Computed values

| crystal | case | theory | remark | shortest Li-N distance from the solute [Å] | shortest Li-Cu distance from the solute [Å] | shortest Li-Ti distance from the solute [Å] | Bader charge of the Li solute [e] | Voronoi volume of the Li solute [Å³] |
|---|---|---|---|---|---|---|---|---|
| Li segregant at the N-terminated Cu(111)/TiN(111) coincidence interface | energetically preferred site, 0.66 nm² of interface per solute atom, 4:3 surface cells matched at 30°, mismatch strain of -2.4% and -2.4% taken up by TiN | DFT (r2SCAN) | an idealized interface, with no sites tried inside the TiN | 1.98 | 2.46 | 2.67 | 0.86 | 10.9 |